Simulation summary

gaseous W(vinyl)Cl5⁻, doublet, anion of: pentachloro(vinyl)tungsten | ωB97X-D3(BJ) | minimum Hirshfeld spin population on any Cl atom: -0.01 | maximum Hirshfeld spin population on a single Cl atom: 0.07
gaseous FeOCl2⁺, sextet, rearranged, cation of: dichlorooxoiron | ωB97X-D3(BJ) | minimum Hirshfeld spin population on any Cl atom: 0.21 | maximum Hirshfeld spin population on a single Cl atom: 0.38
gaseous IrHCl3, name: trichlorohydridoiridium | ωB97X-D3(BJ) | minimum Hirshfeld spin population on any Cl atom: 0.12 | maximum Hirshfeld spin population on a single Cl atom: 0.14
gaseous V(vinyl)Cl3, name: trichloro(vinyl)vanadium | ωB97X-D3(BJ) | minimum Hirshfeld spin population on any Cl atom: 0.01 | maximum Hirshfeld spin population on a single Cl atom: 0.03
gaseous Nb(NtBu)Cl3⁺, doublet, cation of: (tert-butylimido)trichloroniobium | ωB97X-D3(BJ) | minimum Hirshfeld spin population on any Cl atom: 0.02 | maximum Hirshfeld spin population on a single Cl atom: 0.08
gaseous Si(SiH3)Cl3⁻, doublet, anion of: trichloro(silyl)silane | ωB97X-D3(BJ) | minimum Hirshfeld spin population on any Cl atom: 0.05 | maximum Hirshfeld spin population on a single Cl atom: 0.17
gaseous MoMeCl3⁺, doublet, cation of: trichloro(methyl)molybdenum | ωB97X-D3(BJ) | minimum Hirshfeld spin population on any Cl atom: 0.03 | maximum Hirshfeld spin population on a single Cl atom: 0.08
gaseous Ta(GeH3)Cl4⁻, doublet, anion of: tetrachloro(germyl)tantalum | ωB97X-D3(BJ) | minimum Hirshfeld spin population on any Cl atom: 0.01 | maximum Hirshfeld spin population on a single Cl atom: 0.08
gaseous RuFCl2, name: dichlorofluororuthenium | ωB97X-D3(BJ) | minimum Hirshfeld spin population on any Cl atom: 0.20 | maximum Hirshfeld spin population on a single Cl atom: 0.22
gaseous CFCl3⁻, doublet, much stretched, anion of: trichlorofluoromethane | ωB97X-D3(BJ) | minimum Hirshfeld spin population on any Cl atom: 0.09 | maximum Hirshfeld spin population on a single Cl atom: 0.28
gaseous Nb(NtBu)Cl3⁻, doublet, anion of: (tert-butylimido)trichloroniobium | ωB97X-D3(BJ) | minimum Hirshfeld spin population on any Cl atom: 0.03 | maximum Hirshfeld spin population on a single Cl atom: 0.08
gaseous [(ZnCl2)2]⁺, doublet, cation of: zinc dichloride dimer | ωB97X-D3(BJ) | minimum Hirshfeld spin population on any Cl atom: 0.00 | maximum Hirshfeld spin population on a single Cl atom: 0.96